Calculated properties

alpha-quartz SiO2 (P3221), Zr on Si's site next to a vacancy of O, charge -1, spin 1/2, about C1 symmetry, nucleus: Zr with 3 O at 1.98 to 2.01 Å, part of the defect and with the most spin by DD-PBE0 on HSE06 geometries (remark: hardly checked against measurements for such a metal; the orbital term is left out, and may be large; the isotropic part lacks core polarization) => axial ⁹¹Zr hyperfine coupling b (A∥ = a + 2b) 21.9 MHz
cubic Al3Sc (Pm-3m, #221), one O atom captured by the Sc monovacancy, O adjacent to 3 Al by r²SCAN => Bader charge of O -1.79 e, Bader volume of O 14.3 Å³
near-surface C out-diffusion in Pd(111), 1.7 C nm⁻², initial state: lowest-energy site 2.15–4.3 Å deep, final state: lowest-energy site ≤ 2.15 Å deep by rev-vdW-DF2 + harmonic transition-state theory => log10 of the rate constant in s⁻¹ (200 °C) -2.7, log10 of the rate constant in s⁻¹ (300 °C) 0.0, log10 of the rate constant in s⁻¹ (400 °C) 1.9
bare Ru(0001) slab, methoxo(methyl)bis(methylcyclopentadienyl)hafnium adsorbed on a full inhibitor layer of butanal (bound by butanal → C4H7O* + ½ H2; 3.8 per nm²), lateral cell area 1.57 nm², under 10 Pa of gas by transition-state theory on rev-vdW-DF2//r2SCAN+rVV10 (remark: not checked against measurements; with estimated vibrations) => log10 of the equilibrium fractional coverage by the intact molecule, ignoring reactions (250 °C) -9.0
α-PbO2 phase of TiO2 with 3 tin in place of titanium per 8 formula units, quasi-random site occupation (one cell), zero-stress geometry by HSE06 on r2SCAN+rVV10 geometries (remark: the same calculation in r2SCAN+rVV10 missed its lab check; these methods wrongly put other TiO2 phases below rutile; the α-PbO2-type cell's phonons weren't tested) => energy relative to the rutile phase -5.8 meV per formula unit
fluorine substituting for oxygen in amorphous InGaZnO4 with a low density of 5.24 g/cm³, at an O site with original bond lengths of 1.84 and 1.84 Å (Ga–O) and 2.04 Å (Zn–O) by HSE06 (remark: a learned potential made the glass; not checked against measurements; one site in one model; the ion has left its site, so it's more like an interstitial near a neutral vacancy) => transition level below conduction band (+1/-1) -0.46 eV
tungsten-doped R3m InGaZnO4 with a dopant concentration of 1.4×10²¹ cm⁻³ (11.1% of the indium sites), ordered uncharged dopants of point symmetry m, crystal with separate gallium and zinc layers, r2SCAN-optimized lattice of the undoped material, spin-orbit effects ignored by TASK on r2SCAN geometries (remark: the same calculation in HSE06 missed its lab check; dopant states pin the Fermi level, so the carrier count is an estimate) => calculated change in the band gap on doping (between the host-like band edges) 0.042 eV
pair of neutral Te and Cs atoms in vacuum, energies in the center-of-mass system, collision at zero impact parameter, lowest state found by scalar-relativistic LDA (remark: not checked against measurements) => distance of closest approach (at 1 eV) 2.289 Å, distance of closest approach (at 3 eV) 2.172 Å, distance of closest approach (at 10 eV) 1.942 Å, distance of closest approach (at 30 eV) 1.658 Å, distance of closest approach (at 100 eV) 1.321 Å, distance of closest approach (at 300 eV) 1.025 Å
reaction NiCp(NO)* + H* → Ni(NO)* + CpH* on Ni-terminated δ-Ni2Si(100) (axes b < a < c) by harmonic transition-state theory on optB88-vdW//rev-vdW-DF2 (remark: the same calculation in rev-vdW-DF2 missed its lab check on barriers; the saddle is only one stage's, and another may be higher; DFT didn't follow the whole path) => log10 of the forward rate constant in s⁻¹ (200 °C, per site at unit coverages) 6.1, log10 of the forward rate constant in s⁻¹ (300 °C, per site at unit coverages) 7.3, log10 of the forward rate constant in s⁻¹ (400 °C, per site at unit coverages) 8.1, log10 of the backward rate constant in s⁻¹ (300 °C, per site at unit coverages) 6.2
WC (P-6m2), Mn migration by the interstitial mechanism by r²SCAN (remark: not checked against measurements) => migration barrier (within the (001) plane) 3.14 eV, upper bound on the migration barrier (in all three dimensions) 4.23 eV, solution energy at the highest saddle (against bulk Mn) 10.02 eV
Si_3≡C• defect near the interface of SiO2 on the polar faces of 4H-SiC, 0.8 Å into the 4H-SiC from interface 2, the C face, (000-1), of 4H-SiC against SiO2, total charge 0, reaction: C-F + H2O → C-OH + HF by HSE06 (remark: one path at one site in one model; not checked against measurements) => reverse barrier 3.88 eV
a-SiCN:H with 39 at.% H (modeled as Si36N22C28H54), one NO molecule, diffusion bottleneck in a single cell, its center 1.97 Å from the closest atom of the guest-free glass, closest contact d(N–H) = 2.09 Å by r2SCAN on r2SCAN+rVV10 geometries (remark: not checked against measurements; the glass is a bond-switching model; the search can miss sites where the gas takes an electron or reacts) => barrier to permeation (highest point of the easiest path through the glass, relative to the free gas) 0.39 eV, barrier to diffusion (highest point of the easiest path through the glass, relative to the lowest site) 0.43 eV
ZrSiO4 (I41/amd), vacancy of Si, in its lowest form at each charge by HSE06 (remark: not checked against measurements) => lowest principal value of the elastic dipole (positive if it expands the crystal) (charge -4, Fermi level at the valence band top) 19.0 eV, middle principal value of the elastic dipole (positive if it expands the crystal) (charge -4, Fermi level at the valence band top) 19.0 eV, highest principal value of the elastic dipole (positive if it expands the crystal) (charge -4, Fermi level at the valence band top) 31.2 eV
m-HfO2, C_O–F_O, charge 0, spin 1/2, on the O site with 4 Hf at a mean 2.20 Å and the O site with 3 Hf at a mean 2.08 Å, about C1 symmetry, nucleus: C with 4 Hf at 2.18 to 2.24 Å, part of the defect and with the most spin by DD-PBE0 on HSE06 geometries (remark: this charge is never the stable one) => isotropic ¹³C hyperfine coupling a 19.9 MHz, axial ¹³C hyperfine coupling b (A∥ = a + 2b) 57.8 MHz, net spin on the atom (in its Voronoi cell) 0.679 electrons
gaseous La(CF3)2, name: bis(trifluoromethyl)lanthanum by ωB97M-V//ωB97X-D3(BJ) => La 6s share of the extra electron's orbital in the rearranged anion 43 %, La 5d share of the extra electron's orbital in the rearranged anion 40 %, share of the extra electron's orbital in the rearranged anion that lies outside the free atoms' occupied shells 16 %, root-mean-square radius of the extra electron's orbital in the rearranged anion 2.4 Å
Si, Mg_Si center, charge state -2, free-carrier scattering neglected by HSE06 (partly with r2SCAN force constants) + T-matrix and Boltzmann transport (remark: the same calculation in r2SCAN missed its lab check on dopants that give free carriers) => threshold defect concentration (lowering the lattice thermal conductivity at 300 K by 10%) 6.1e+18 cm⁻³, threshold defect concentration (lowering the lattice thermal conductivity at 300 K by 50%) 1.3e+20 cm⁻³
CH3 adsorbed on CH3-covered Rh(111) (initial coverage 6.0 per nm²), 1.01 nm² surface supercell by rev-vdW-DF2 => net Bader charge on the adsorbate -0.22 e, work function change on adsorption -0.14 eV, highest harmonic wavenumber of the adsorbate 2818 cm-1
hydroxylated wurtzite ZnO(0001) (5.6 bridging OH/nm²), Ga atom (in C2H6Ga; bonded to 2 C, and to 2 O of the surface) of reacted GaMe3 (split into C2H6Ga (on O) and CH3 (on Zn)), surface coverage 0.92 nm⁻² by PBEsol ΔSCF on r2SCAN+rVV10 geometries (remark: not checked against measurements; the slab has an unscreened polarization field; other products may be lower) => core-level Ga 2p3/2 binding-energy shift (relative to Ga bonded to 3 C in gaseous GaMe3) -2.81 eV
B-Ta2O5 (C2/c, #15), Au_i center by r2SCAN with HSE06 band edges (remark: a lower state may be missing) => zero phonon line (electron capture at charge +3) 2.74 eV, relaxation energy (electron capture at charge +3) 1.27 eV, mean phonon energy (electron capture at charge +3) 63 meV, lower bound on the Huang Rhys factor (electron capture at charge +3) 20.2, classical barrier to nonradiative capture (electron capture at charge +3) 0.43 eV, emission width at 300 K (electron capture at charge +3) 0.73 eV
amorphous Al2O3 with 7.2 OH per nm², reaction C5HF6O2* + H2 → Hhfac + H* at a full inhibitor layer of hexafluoroacetylacetone (enol) (bound by Hhfac + OH* → C5HO2F6* + H2O; 2.7 per nm²), 1.11 nm² cell by r2SCAN+rVV10 (remark: one patch of a glass that a learned potential made; the slab has a lower form) => length of the new H-Al bond in the product 1.59 Å
2H-WS2 (space group P63/mmc) with Nb replacing 2% of the W atoms (3.7×10²⁰ cm⁻³), neutral dopants periodically arranged in the layered bulk, cell fixed to the undoped r2SCAN+rVV10 one, spin-orbit interaction omitted by r2SCAN on r2SCAN+rVV10 geometries (remark: the same calculation in HSE06 missed its lab check) => calculated change in the band gap (undoped host with as many holes in jellium) 0.005 eV, optical effective mass (undoped host with as many holes in jellium) 0.713 m_e, unscreened plasma energy (undoped host with as many holes in jellium) 0.843 eV
GaN, Hg_Ga center by r2SCAN with HSE06 band edges (remark: this method missed its lab check) => highest stable charge 0.00 e, lowest stable charge -1 e
pair of neutral Be and Rb atoms in vacuum, ΔE = E_pair − ΣE_atom, lowest electronic state identified by scalar-relativistic ωB97M-V (remark: not checked against measurements) => interaction energy (0.1 Å apart) 10255.5 eV, interaction energy (0.125 Å apart) 7096.6 eV, interaction energy (0.15 Å apart) 5129.2 eV, interaction energy (0.2 Å apart) 2952.3 eV, interaction energy (0.25 Å apart) 1888.2 eV, interaction energy (0.3 Å apart) 1304.0 eV
polar orthorhombic (Pca21) Hf0.5Zr0.5O2 with Y on 6.25% of the cation sites, compensating vacancies on 1.56% of the O sites and uncompensated vacancies on 1.56% of the O sites, stress-free, one quasi-random Hf15Zr15Y2O62 cell, uniform polarization reversal through the tetragonal structure by r2SCAN+rVV10 (remark: not checked against measurements) => energy of the reversed state relative to the start, with the dopants left in place 13.2 meV per formula unit, spontaneous polarization (half the charge switched along c) 47.6 μC/cm²